Simulation summary

- Li2AgGe (space group R-3m, no. 166), r2SCAN lattice parameters and atomic positions: r2SCAN + SOC + Boltzmann transport with a constant mean free path (remark: the same calculation in r2SCAN missed its lab check; so anisotropic that a polycrystal's value can lie far from the mean) weak-field ordinary Hall coefficient at 295 K with the magnetic field along the a axis 4.40 ×10⁻¹⁰ m³/C, ordinary Hall resistivity per unit field ρH/B at 295 K for weak B along c (negative for electron-like conduction) 4.04 ×10⁻¹⁰ m³/C, ordinary Hall coefficient R0 in the weak-field limit at 295 K, averaged over directions (negative for electron-like carriers) 4.28 ×10⁻¹⁰ m³/C